DFT results

Y2ScGaN4 (C2/m) was studied in r2SCAN+D3(BJ), where its direction-averaged hole mass mh (harmonic mean) equals 0.518 m₀.
Cd5Se3Te2 (Imm2) was studied in PBEsol (remark: doubtful: the gap is so narrow that the bands may be inverted), where its direction-averaged hole mass mh (harmonic mean) equals 0.108 m₀.
Within PBEsol, KLi2AsBr6 (R-3) is found to have a direction-averaged hole mass mh (harmonic mean) of 2.225 m₀, a Hill-averaged shear modulus GH of 7.61 GPa, a VRH-averaged elastic modulus E of 19.24 GPa, an elastic tensor component C11 of 33.61 GPa and an elastic tensor component C12 of 10.04 GPa.
Within mTASK, Rb2KRhCl6 (P-3m1) (remark: doubtful) is found to have a direction-averaged hole mass mh (harmonic mean) of 6.736 m₀.
Within PBEsol, Ag2AlBO4 (I-4) (remark: doubtful) is found to have a direction-averaged hole mass mh (harmonic mean) of 3.615 m₀.
Within PBEsol, Mg4SnTe4Se (Cm) is found to have a direction-averaged hole mass mh (harmonic mean) of 0.927 m₀ and a formation energy referenced to the Imm2 phases of Mg4SnTe5 and Mg4SnSe5 of -2.472 meV/atom.
A sheet of CrAlSe3 (P21/m) (1 layer) was studied in r2SCAN+rVV10, where its direction-averaged hole mass mh (harmonic mean) equals 0.589 m₀ and its maximum local spin moment equals 3.045 μB.
Within AM05, Cs2Bi2O5 (P1) (remark: doubtful) is found to have a direction-averaged hole mass mh (harmonic mean) of 1.169 m₀.